Simulation summary

Formula  Symmetry  Case  Functional  Remark  Result
NiAl(001)/BaTiO₃(001)/NiAl(001) capacitor (P4mm film, Ni-terminated electrodes) under short-circuit boundary conditions  -  17 cation layers, TiO₂-terminated, CsCl-type NiAl strained to match the film, abrupt interfaces, single domain  LDA on r2SCAN+rVV10 geometries  not checked against measurements; carriers spilled into the film in r2SCAN+rVV10, so barriers and fields reflect a pinned band edge, not the interface  out-of-plane electric field in the film (negative if it opposes the polarization) -0.9 MV/cm
isolated neutral Cu–Ru atom pair  -  zero of energy at infinitely separated atoms, lowest electronic state obtained  scalar-relativistic PBE0  not checked against measurements  interaction energy (2.2 Å apart) -1.491 eV
electron-induced heterolytic cleavage InBr₃ → InBr₂⁺ + Br⁻ in the gas phase  -  -  ωB97M-V//ωB97X-D3(BJ)  not checked against measurements  thermochemical threshold energy at 0 K 7.67 eV
AlMe2(OiPr) adsorbed on hydroxylated α-Al2O3(0001), with 15.3 bridging OH per nm²  -  coverage 0.73 per nm², intact  ωB97M-V//r2SCAN+rVV10  not checked against measurements; counts from the monomer, though the vapour can be largely dimers  adsorption energy (negative if bound) -2.21 eV
lone W adatom on the Mn-alloyed Ru(0001) surface, with Mn in 25% of top-layer sites  -  -  DFT-PBEsol  the same calculation in r2SCAN+rVV10 missed its lab check on metal adatoms; the added element's arrangement is assumed  adsorption energy from the free atom (negative if bound) -7.803 eV
monoclinic Hf₀.₅Zr₀.₅O₂ of space group P21/c doped with Y (12.5% of cation sites) and Ti (6.25% of cation sites), compensated by vacancies on 3.12% of O sites  -  stress-free, Hf₁₃Zr₁₃Y₄Ti₂O₆₂ SQS supercell, one configuration  DFT-PBEsol  -  mean static permittivity (at fixed strain) 20.1; lowest principal static permittivity (at fixed strain) 16.2; middle principal static permittivity (at fixed strain) 20.7; highest principal static permittivity (at fixed strain) 23.2
N interstitial at the Σ9 (221)[11̄0] symmetric tilt GB of RuAl (CsCl structure)  -  solute coverage 1.25 atoms/nm²  r2SCAN + Landauer transport  this method missed its lab check on pure metals' clean boundaries; may not be converged  specific resistance added to the clean boundary's 0.133 fΩ m²; specific resistance 0.983 fΩ m²; mean electron reflection probability 57.5 %; Landauer conductance per area 0.5854 ×10¹⁵ S/m²
aqueous cleavage of the Si-C bond of Si(OH)3-C≡CH (a cluster model of a low-k film, as made or after a plasma) by F⁻  -  3 extra explicit H2O, [etchant] = 1 M, associative pathway  PBE0-D3(BJ)/SMD//B3LYP-D4  this method missed its lab check  Gibbs energy of the reactant complex relative to the separated reactants (25 °C) 3.7 kJ/mol; Gibbs energy of the first transition state relative to the separated reactants (Si-F forms, 25 °C) 36.5 kJ/mol; Gibbs energy of the first intermediate relative to the separated reactants (adduct, 25 °C) 17.6 kJ/mol; Gibbs energy of the second transition state relative to the separated reactants (Si-C breaks, 25 °C) 53.3 kJ/mol; Gibbs energy of the second intermediate relative to the separated reactants (with the bond broken and a new group on the center, 25 °C) 21.3 kJ/mol; Gibbs energy of the third transition state relative to the separated reactants (2 H transfers, 25 °C) 30.7 kJ/mol
single Pb adatom on a free-standing pristine 1T-HfS₂ monolayer  -  relaxed adsorbed position, 48 atoms per periodic cell of the sheet  HSE06+rVV10 on r2SCAN+rVV10 geometries  the spin state depends on the k-mesh  highest filled level relative to the vacuum (on the atom's side) -4.43 eV; lowest empty level relative to the vacuum (on the atom's side) -4.16 eV
isolated neutral Co–Rh atom pair  -  zero of energy at infinitely separated atoms, lowest electronic state obtained  scalar-relativistic ωB97M-V  not checked against measurements  interaction energy (0.7 Å apart) 548.4 eV; interaction energy (0.8 Å apart) 311.0 eV; interaction energy (0.9 Å apart) 183.4 eV; interaction energy (1 Å apart) 110.3 eV; interaction energy (1.1 Å apart) 66.68 eV; interaction energy (1.2 Å apart) 40.16 eV
amorphous organosilicate dielectric (SiCOH) containing one -CH3 group per silicon atom (simulated as Si₂₂C₂₂O₃₃H₆₆)  -  one CH4 molecule, static geometry at the minimum-energy site of one simulation cell, centre 2.81 Å from the closest atom of the guest-free glass, closest contact H···H = 2.43 Å  r2SCAN+rVV10  the glass is a bond-switching model  harmonic wavenumber of the guest with the glass held still (highest mode) 3130 cm-1; harmonic wavenumber of the guest with the glass held still (2nd highest mode) 3130 cm-1; harmonic wavenumber of the guest with the glass held still (3rd highest mode) 3120 cm-1; harmonic wavenumber of the guest with the glass held still (4th highest mode) 3000 cm-1; harmonic wavenumber of the guest with the glass held still (5th highest mode) 1540 cm-1; harmonic wavenumber of the guest with the glass held still (6th highest mode) 1540 cm-1
MnP-type NiSi(010) with one adsorbed S atom per cell  -  114 Å² surface cell  DFT-r2SCAN  -  mean Ni-S bond length between added atoms and the substrate 2.38 Å; mean Si-S bond length between added atoms and the substrate 2.23 Å
bare NiAl(110) surface  -  C atom (bonded to 3 H and C) of intact adsorbed BuSH, surface concentration Γ = 1.08 nm⁻²  r2SCAN on r2SCAN+rVV10 geometries  the hole is probably overscreened in this small cell  Bader charge of C (with the core hole, counting its charge) -1.10 e; adsorbate's gain of Bader electrons with the core hole (which overstates the charge transfer) 0.34
MoSi₂ (molybdenum silicide)  I4/mmm  C11b lattice, shear plane (110), shear direction [11̄1], 4 GPa isotropic pressure maintained, all other σij relaxed, σ and ε taken from the pressurized state  DFT-r2SCAN  -  volume change (at 21% shear strain) 2.4 %; volume change (at 24.5% shear strain) 3.1 %; volume change (at 28% shear strain) 3.9 %; volume change (at 31.5% shear strain) 4.7 %
gaseous NbFCl4  -  name: tetrachlorofluoroniobium  B2GP-PLYP-D3(BJ)//ωB97X-D3(BJ)  not checked against measurements  vertical ionization energy 11.39 eV; adiabatic ionization energy 10.39 eV; vertical electron affinity 2.36 eV; adiabatic electron affinity 3.08 eV; anion vertical detachment energy 3.33 eV
amorphous SiO₂ with 4.1 OH/nm²  -  reaction benzotriazole → C6H4N3* + H* (by N-H scission, opening one of the surface's Si-O bonds), 10 Pa gas pressure, 1.45 nm² cell  transition-state theory on rev-vdW-DF2//r2SCAN+rVV10  this method missed its lab check on sticking probabilities; one patch of a glass that a learned potential made; the slab has a lower form; with estimated vibrations  log10 of the rate constant of the reaction from the adsorbed state in s⁻¹ (250 °C) -4.0
beta-Ga₂O₃  C2/m  Oᵢ defect, charge-state-specific ground-state geometry  DFT-HSE06  not checked against measurements  transition level above valence band (0/-2) 3.30 eV; pressure coefficient of the transition level's height above the valence band (0/-2) 3 meV/GPa; pressure coefficient of the transition level's depth below the conduction band (0/-2) 43 meV/GPa
CH₃CCHCCH₃* dissociation to CH₃CCHCCH₂* + H* on the IrAl(110) surface exposing both Al and Ir  -  -  harmonic transition-state theory on r2SCAN+rVV10//rev-vdW-DF2  the same calculation in rev-vdW-DF2 missed its lab check on barriers  log10 of the forward rate constant in s⁻¹ (200 °C) 1.6; log10 of the forward rate constant in s⁻¹ (300 °C) 3.5; log10 of the forward rate constant in s⁻¹ (400 °C) 4.8; log10 of the backward rate constant in s⁻¹ (300 °C, per site at unit coverages) 4.8
elementary step cyclo[C(CHCH)CHCHCHCH]* → cyclo[C(CHC)CHCHCHCH]* + H* on the Mo(110) surface  -  -  rev-vdW-DF2  -  C-H distance in the transition state (breaking bond) 1.72 Å; magnitude of the transition state's imaginary frequency (rigid slab) 881 cm-1; net Bader charge on the adsorbate in the transition state -1.75 e; zero-point correction to the forward barrier -0.11 eV
polar orthorhombic (space group No. 29) HfO₂ co-substituted with Y (6.25% of cation sites) and Ti (3.12% of cation sites) plus compensating O-site vacancies (1.56% of O sites)  -  no applied stress, one quasirandom Hf₂₉Y₂TiO₆₃ supercell, single-domain homogeneous reversal by way of the T phase (P4_2/nmc)  DFT-r2SCAN  the same calculation in r2SCAN+rVV10 missed its lab check; the tetragonal structure is distorted; real films switch at far lower fields  intrinsic coercive field from the path's steepest slope (forward) 13.9 MV/cm; intrinsic coercive field from the path's steepest slope (backward) 17.2 MV/cm
2H-MoS₂  -  V_S defect, 2H polytype, at the measured lattice, charge 0, atom: S with 3 Mo at 2.36 Å, 3.2 Å from the defect  HSE06 ΔSCF on r2SCAN geometries  such values missed their lab check, which had only other elements  core-level S 2p binding-energy shift (relative to the perfect crystal) -0.04 eV
the gas-phase dissociation TaF5(NCMe) → TaF4(NCMe) + F  -  NCMe: acetonitrile  B2GP-PLYP-D3(BJ)//ωB97X-D3(BJ)  not checked against measurements  bond dissociation energy at 0 K 6.28 eV
monoclinic HfO₂  -  C_O defect, O site surrounded by 3 Hf atoms averaging 2.08 Å away, m_tot(q = +6) = 0 μB, m_tot(q = +5) = 1 μB  DFT-r2SCAN  it has rearranged away from the named sites; one charge is never the lowest (negative U); an unsure charge correction; the host also self-traps holes; such energies were too low in their lab check  vertical photoionization energy (hole release from charge +6) 3.45 eV
β-Si₃N₄  P6₃/m  Irᵢ defect, charge state -1  DFT-r2SCAN  such values missed their lab check  initial-state N 1s binding-energy shift from the perfect crystal (one atom 3.3 Å from the defect's centre) -0.30 eV; initial-state N 1s binding-energy shift from the perfect crystal (mean over 3 atoms 4.0 Å from the defect's centre) -0.62 eV